First-principles data

compound & case & theory & a_iso(¹⁴N) [MHz] & ¹⁴N anisotropic hyperfine constant b (A∥ = a + 2b) [MHz] & ¹⁴N quadrupole coupling constant e²qQ/h [MHz] & net unpaired spin inside the atomic Voronoi polyhedron [electrons] \\
\hline
AlN (aluminum nitride) & substitutional Sc on the Al site adjacent to substitutional C on the N site (ScAl–CN), charge 0, spin 1/2, about C3v symmetry, nucleus: N with 4 Al at 1.90 to 1.93 Å, 5.13 Å from the atom with the most spin & PBEsol on HSE06 geometries & 0.29 & 0.27 & 0.30 & 0.004 \\